We ran GGA-PBEsol on CsCl-type CuTi and found that its N(E) within ~0.2 eV of EF is 0.891 states/eV per atom, its Fermi-surface average of vF is 2.829 10⁵ m/s, its spin polarization ratio near the Fermi energy is -2.34 % and its maximum site-projected spin moment is 0.550 μ_B.
We ran PBE+D3(BJ) on monoclinic HfTiI8 in P2, monoclinic (remark: doubtful) and found that its average electron effective mass is 2.17 mₑ.